Simulation summary

r2SCAN+rVV10 gives initially bare tetragonal SrTiO3(001), SrO-ended, after adsorbing 5.0 HCl per nm² (1.21 nm² cell) (remark: a rebuilt layer, which a real surface needn't reach; from a provisional projection) an ICOHP(Cl-Sr), mean for added Cl bonded to 3 Sr of -1.00 eV and an avg. Cl-Sr bond order from ICOBI, added Cl on 3 Sr of 0.14.